{"formula": "wurtzite aluminium nitride", "case": "defect pair of substitutional Si on the Al site and a N vacancy (Si_Al–V_N), charge -1, spin 1/2, about Cs symmetry, nucleus: N with 4 Al at 1.86 to 1.93 Å, 3.52 Å from the atom with the most spin, mean of 2 alike", "xc": "r²SCAN on HSE06 geometries", "C_Q(¹⁴N) [MHz]": -0.23, "spin density integrated over the atom's Voronoi cell [electrons]": 0.058}